Computed values

With DFT-r2SCAN, we obtain for Zn substituting for Al in Co3PtAl4 (space group P4/mmm) (1 in 16) a lattice parameter a of 3.993 angstrom, a length of lattice vector c of 6.059 angstrom, an average distance from the dopant site to its 13 nearest neighbors of 2.638 angstrom and a volumetric strain based on volume per atom of -0.059 %.